DFT results

As measured, BaO (Fm-3m) has a formation enthalpy of -558.1 kJ/mol, or -2.892 eV/atom (cubic, 293 K). At the r2SCAN meta-GGA level, rock-salt BaO (Fm-3m) shows a formation energy from the elements of -2.81 eV atom⁻¹.
According to DFT-LDA, TaMoN (R3m) has a formation energy from the elements of -0.76 eV atom⁻¹.
At the DFT (PBEsol) level, CdCSe$_3$ (No. 167) shows a formation energy from the elements of 0.27 eV atom⁻¹.
At the DFT (PBEsol) level, RbLuTe$_2$ (No. 166) shows a formation energy from the elements of -1.30 eV atom⁻¹.